Within HSE06, Mg on Ge's site in MgGeAs2 (I-42d) (remark: further charges may be stable) is found to have a (-1/-2) double acceptor level above the valence band of 0.45 eV and a (-1/-2) double acceptor level below the conduction band of 1.08 eV.
Within r²SCAN with HSE06 band edges, an Al vacancy (VAl) in aluminium tetraoxycarbide (Al4CO4) (Cmc21) (site 8b at 0.23 0.34 0.79) (remark: further charges may be stable) is found to have a (-1/-2) double acceptor level above the valence band of 2.35 eV and a (-1/-2) double acceptor level below the conduction band of 2.83 eV.
Within r²SCAN with HSE06 band edges, a Ga vacancy (VGa) in InGaN2 (I-42d) is found to have a (+3/+1) transition level above the valence band of 0.77 eV, a (+3/+1) transition level below the conduction band of 0.73 eV, a (+1/0) donor level above the valence band of 1.49 eV and a donor ionization energy (+1/0) of 0.01 eV.
An O vacancy (VO) in Sr2LaGaO5 (Fmmm) (site 8e at 0.25 0.25 0) was studied in HSE06 (remark: further charges may be stable), where its (+2/+1) double donor level above the valence band equals 3.50 eV, its (+2/+1) double donor level below the conduction band equals 1.49 eV, its (+1/0) donor level above the valence band equals 4.35 eV and its donor ionization energy (+1/0) equals 0.64 eV.
The W interstitial (W_i) in rhombohedral yttrium oxide fluoride (R-3m) was studied in DD-RSH-CAM (remark: further charges may be stable), where its (+6/+4) transition level above the valence band equals 2.50 eV, its (+6/+4) transition level below the conduction band equals 6.04 eV, its (+4/+3) transition level above the valence band equals 3.56 eV, its (+4/+3) transition level below the conduction band equals 4.97 eV, its (+3/+2) triple donor level above the valence band equals 3.79 eV and its (+3/+2) triple donor level below the conduction band equals 4.75 eV.
Mo substituting for As (MoAs) in Ca2BiO2(AsO4) (Cmc21) was studied in HSE06, where its (+1/0) donor level above the valence band equals 2.97 eV, its donor ionization energy (+1/0) equals 1.56 eV, its acceptor ionization energy (0/-1) equals 3.86 eV and its (0/-1) acceptor level below the conduction band equals 0.66 eV.
Within r²SCAN with HSE06 band edges, a C vacancy (VC) in T2-MgAl2C2 is found to have a (+2/+1) double donor level above the valence band of 1.70 eV, a (+2/+1) double donor level below the conduction band of 0.80 eV, a (+1/0) donor level above the valence band of 1.88 eV, a donor ionization energy (+1/0) of 0.62 eV, an acceptor ionization energy (0/-1) of 2.23 eV and a (0/-1) acceptor level below the conduction band of 0.27 eV.
Nb substituting for Ti (NbTi) in Y4Ti3GeO14 (R-3m) was studied in HSE06, where its (+1/0) donor level above the valence band equals 3.67 eV, its donor ionization energy (+1/0) equals 0.83 eV, its acceptor ionization energy (0/-1) equals 4.00 eV and its (0/-1) acceptor level below the conduction band equals 0.49 eV.
Interstitial Ga (Ga_i) in Ca3Ga2P4 (C2/c) was studied in r²SCAN with HSE06 band edges, where its (+3/+2) triple donor level above the valence band equals 0.33 eV, its (+3/+2) triple donor level below the conduction band equals 1.36 eV, its (+2/+1) double donor level above the valence band equals 0.44 eV and its (+2/+1) double donor level below the conduction band equals 1.25 eV.
Within PBE0, the Si–N complex (SiGa–NO) in β-gallia (remark: the host may rearrange around N_O–Si_Ga(+6); N_O–Si_Ga(+6) may not be converged; N_O–Si_Ga(+5) is lower with its parts further apart; N_O–Si_Ga(+5) has rearranged away from the named sites; the host may rearrange around N_O–Si_Ga(+5); N_O–Si_Ga(+5) may not be converged) is found to have a (+6/+5) transition level above the valence band of 0.89 eV.
Within r²SCAN with HSE06 band edges, Ge on Ti's site in Pb2ZrTiO6 (R3m) (remark: further charges may be stable) is found to have a (+1/0) donor level above the valence band of 0.08 eV and a donor ionization energy (+1/0) of 3.80 eV.
O vacancy in beta-B2O3 (Cmc21) (site 4a at 0 0.25 0.93) was studied in DD-RSH-CAM (remark: further charges may be stable), where its (+2/0) transition level above the valence band equals 5.48 eV, its (+2/0) transition level below the conduction band equals 7.48 eV, its acceptor ionization energy (0/-1) equals 8.64 eV and its (0/-1) acceptor level below the conduction band equals 4.32 eV.
Rh substituting for Al (RhAl) in corundum (aluminium oxide) was studied in HSE06, where its (+2/+1) double donor level above the valence band equals 0.30 eV, its (+2/+1) double donor level below the conduction band equals 7.79 eV, its (+1/0) donor level above the valence band equals 1.55 eV, its donor ionization energy (+1/0) equals 6.55 eV, its acceptor ionization energy (0/-1) equals 5.38 eV and its (0/-1) acceptor level below the conduction band equals 2.72 eV.
Within HSE06, F substituting for O (FO) in Sr4Cu2O7 (P21/c) (site 4e at 0.31 0.73 0.19) (remark: further charges may be stable) is found to have a (+1/0) donor level above the valence band of 0.86 eV and a donor ionization energy (+1/0) of 1.31 eV.
The Mo–C complex (MoIn–CO) in c-indium sesquioxide was studied in PBE0 (remark: a level of C_O–Mo_In may be missing), where its (+3/+1) transition level above the valence band equals 2.29 eV.
A N vacancy (VN) in calcium carbodiimide (CaCN2) (R-3m) was studied in DD-RSH-CAM, where its (+1/0) donor level above the valence band equals 4.95 eV, its donor ionization energy (+1/0) equals 1.30 eV, its acceptor ionization energy (0/-1) equals 5.57 eV and its (0/-1) acceptor level below the conduction band equals 0.67 eV.